Simulation summary

MgO (Fm-3m), interstitial Ar / DFT-HSE06 (remark: the carriers may be the host's own; a lower state may be missing; the guest may have taken a host atom's site; this method missed its lab check) / maximum stable charge state: 2 e